1. tetragonal Cs3IrCl7 (P4/mbm, no. 127): r2SCAN+rVV10 convex hull distance ΔE_hull 32 meV per atom, E_coh 3.40 eV atom⁻¹, crystallographic density D_x 4.05 g cm⁻³, formation energy per atom including spin-orbit coupling -1.680 eV atom⁻¹